DFT-r2SCAN predicts that Li5InCl8 [Cmmm, orthorhombic] has a magnetization M of 0.00 μB per atom.

DFT-r2SCAN gives KZnSb [P6_3/mmc, hexagonal] a magnetization M of 0.00 μB per atom.

DFT-r2SCAN gives B2 RuAl [Pm-3m, cubic] a magnetization M of 0.00 μB per atom.

DFT-r2SCAN predicts that MgMn2S4 [I4_1/amd, tetragonal] has a magnetization M of 0.00 μB per atom.

DFT-r2SCAN gives Th2Si3 [Imm2, orthorhombic] a magnetization M of 0.00 μB per atom.

r2SCAN+rVV10 gives Na4BaAs2 [R-3m, rhombohedral] a magnetization M of 0.00 μB per atom.

r2SCAN+U predicts that Bi2CoMnO6 [C2/c] has a magnetization M of 0.60 μB per atom.

r2SCAN+U predicts that TiV2O4 [Imma, orthorhombic] has a magnetization M of 0.43 μB per atom.

DFT-r2SCAN predicts that AgZn2AlTe4 [I-42m, tetragonal] has a magnetization M of 0.00 μB per atom.

DFT-r2SCAN predicts that Ba6Y2Ga4O15 [P2/c, monoclinic] has a magnetization M of 0.00 μB per atom.

DFT-r2SCAN predicts that CuBSeS [I2_12_12_1, orthorhombic] has a magnetization M of 0.00 μB per atom.

DFT-r2SCAN predicts that SrH(OH) [P4/nmm, tetragonal] has a magnetization M of 0.00 μB per atom.

DFT-r2SCAN gives LaRhGe [Pnma] a magnetization M of 0.00 μB per atom.

DFT-r2SCAN gives NaMgAs [F-43m, cubic] a magnetization M of 0.00 μB per atom.

DFT-HSE06 predicts that Zn5Se4S [R3m, rhombohedral] has a magnetization M of 0.00 μB per atom.

r2SCAN+U gives GaCrTeO6 [P4_2nm, tetragonal] a magnetization M of 0.00 μB per atom.

DFT-r2SCAN gives ThCo2H6 [P6/mmm, hexagonal] a magnetization M of 0.00 μB per atom.

r2SCAN+U predicts that MnZrO3 [R-3, rhombohedral] has a magnetization M of 0.00 μB per atom.

DFT-r2SCAN gives Ti3C2 MXene [P6_3/mmc, hexagonal] a magnetization M of 0.00 μB per atom.

DFT-HSE06 gives chalcopyrite CdGeAs2 a magnetization M of 0.00 μB per atom.

DFT-r2SCAN predicts that ZnAl4As4Se [Pmn2_1, orthorhombic] has a magnetization M of 0.00 μB per atom.

r2SCAN+U predicts that LiMn10O20 [C2/c, monoclinic] has a magnetization M of 1.00 μB per atom.

DFT-r2SCAN gives α-PbO2-type ZnF2 a magnetization M of 0.00 μB per atom.

DFT-r2SCAN gives L11 PtCu a magnetization M of 0.00 μB per atom.

r2SCAN+rVV10 gives Na3(BH4)2 [R-3m, rhombohedral] a magnetization M of 0.00 μB per atom.

DFT-r2SCAN gives Mg3PN [Pm-3m] a magnetization M of 0.00 μB per atom.

DFT-r2SCAN predicts that Ca3LaCr2Ti2O12 [Pm, monoclinic] has a magnetization M of 0.00 μB per atom.

DFT-r2SCAN predicts that ThIr2 [Fd-3m, cubic] has a magnetization M of 0.00 μB per atom.

DFT-r2SCAN predicts that Ti3MoIr2 [Cmmm] has a magnetization M of 0.00 μB per atom.

r2SCAN+rVV10 gives Cd3Se2S [P3m1, trigonal] a magnetization M of 0.00 μB per atom.

DFT-r2SCAN gives Ba4AsBr5 [Immm, orthorhombic] a magnetization M of 0.00 μB per atom.

DFT-r2SCAN gives ZnAl2Se2S2 [C2, monoclinic] a magnetization M of 0.00 μB per atom.